Calculated properties

r²SCAN+rVV10 gives Li4Rh8SbTe3 [Pm-3m] a magnetization M of 0.21 μB/atom. HSE06 predicts that 3C-SiC has a magnetization M of 0.00 μB/atom.